Computed values

CdZnSnO4 (space group Pmma) by PBE+D3(BJ) (remark: doubtful: it includes the strain energy of another functional's geometry) → heat of formation -1.45 eV per atom